Rh3BSn (100) [I4/mcm], film 11.4 angstroms in thickness
functional: PET-OMAD-S (machine-learned potential)
surface energy σ: 1.9 J/m^2

Sc2Cu2In (100) [P4/mbm], film 10.7 angstroms in thickness
functional: SCAN+rVV10
remark: doubtful: it includes the strain energy of another functional's geometry
surface energy σ: 1.8 J/m^2

Cu7Zn2 (10-10) [P-62m], film 12.0 angstroms in thickness
functional: r²SCAN
surface energy σ: 1.4 J/m^2

K2CdSnS4 (100) [I-4], film 10.9 angstroms in thickness
functional: PET-OMAD-S (machine-learned potential)
surface energy σ: 0.2 J/m^2

BaLa2Zn3 [P4/mmm], (101) surface, 14.3 Å film
functional: PET-MAD-S 1.6 (machine-learned potential)
surface energy σ: 0.8 J/m^2

Zr2Ni4ZnAl [P-3m1], (11-20) surface, 10.1 Å film
functional: SevenNet-l3i5 (machine-learned potential)
surface energy σ: 1.4 J/m^2

Nb7Mo (100) [I4/mmm], film 4.6 angstroms in thickness
functional: MACE-MPA-0 (machine-learned potential)
surface energy σ: 2.1 J/m^2

Zr2Ti2C3 (001) [C2/m], film 5.3 angstroms in thickness
functional: PBEsol
surface energy σ: 2.2 J/m^2

Pd4Cu5 (110) [I4/mmm], film 17.0 angstroms in thickness
functional: r2SCAN+rVV10
surface energy σ: 2.0 J/m^2

TaRh2 (001) [Cmcm], film 5.8 angstroms in thickness
functional: PBEsol
surface energy σ: 2.9 J/m^2

In2AlSb3 (100) [Pmmn], film 5.0 angstroms in thickness
functional: PET-MAD-S 1.6 (machine-learned potential)
surface energy σ: 0.3 J/m^2

Sc6Ru5Ge [Immm], (001) surface, 13.5 Å film
functional: HSE06
remark: doubtful: it includes the strain energy of another functional's geometry
surface energy σ: 2.3 J/m^2

Y4SiSe3 (100) [I4/mmm], film 8.6 angstroms in thickness
functional: PBEsol
surface energy σ: 0.7 J/m^2

Pd2Zn3Al2 [C2/m], (100) surface, 8.7 Å film
functional: LDA
remark: doubtful: it includes the strain energy of another functional's geometry
surface energy σ: 1.7 J/m^2

SrTe3 [P-421m], (100) surface, 15.5 Å film
functional: PET-OMat-S (machine-learned potential)
surface energy σ: 0.0 J/m^2

Rh2O3(II)-type Fe2O3 [Pbcn], (100) surface, 6.9 Å film
functional: HSE06
remark: doubtful: it includes the strain energy of another functional's geometry
surface energy σ: 1.0 J/m^2
experiment: Fe2O3 (R-3c): mean surface energy 1.357 J/m²

Hf3TaRh2 [P4/mmm], (110) surface, 9.2 Å film
functional: PET-MAD-S 1.6 (machine-learned potential)
surface energy σ: 2.0 J/m^2

Pt3Ga [I4/mcm], (101) surface, 6.7 Å film
functional: TM
remark: doubtful: it includes the strain energy of another functional's geometry
surface energy σ: 2.0 J/m^2

Gd2S3-type Sc2O3 (100), film 5.6 angstroms in thickness
functional: mBEEF
remark: doubtful: it includes the strain energy of another functional's geometry
surface energy σ: 0.7 J/m^2

Fe2CoAl [F-43m], (110) surface, 6.0 Å film
functional: r²SCAN
surface energy σ: 2.2 J/m^2

MnZrS3 (100) [P2_1/m], film 13.9 angstroms in thickness
functional: MACE-MPA-0 (machine-learned potential)
surface energy σ: 0.5 J/m^2

La3Pt2Cu4 [C2/m], (110) surface, 7.9 Å film
functional: WC
surface energy σ: 1.5 J/m^2

Mg2HgZn2Se5 (100) [I-4m2], film 6.2 angstroms in thickness
functional: PBEsol+D3
remark: doubtful: it includes the strain energy of another functional's geometry
surface energy σ: 0.7 J/m^2

Y3Te2S2 (001) [C2/m], film 21.5 angstroms in thickness
functional: r²SCAN
surface energy σ: 0.4 J/m^2